| Formula | Symmetry | Theory | Result |
|---|---|---|---|
| ZnAl$_2$GeN$_4$ | I$\bar{4}$2m, no. 121 | HSEsol | high-frequency dielectric constant 4.66; min. optical phonon freq. (Γ point) 200 cm⁻¹; maximum zone-center phonon frequency with LO-TO splitting 883 cm⁻¹ |
| pyroxene-type BiGaO$_3$ | - | Boltzmann equation in r²SCAN | ratio of coherence conductivity κ$_c$ to total lattice thermal conductivity κ$_L$ at 300 K (BTE with the r2SCAN functional) 15.50 %; anisotropy factor κ$_{lat}$(max)/κ$_{lat}$(min) at T = 300 K from the BTE with the r2SCAN meta-GGA 2.13; lowest directional κ$_L$ at 300 K (r2SCAN, phonon BTE) 1.88 W/mK; average relative linewidth ⟨Γ/ω⟩ at 300 K from the r2SCAN phonon Boltzmann equation 2.81 %; avg. lattice thermal conductivity (LTC) at 300 K with the r2SCAN meta-GGA 2.98 W/mK |